First-principles data

## CuO6Sr2W in #87
DFT-PBEsol results
width of the frontier d band: 1.51 eV
strongest hopping in the frontier d bands: 0.159 eV
dimensions in which the strong hoppings join the ions: 3
spread of the frontier d orbitals' levels: 0.52 eV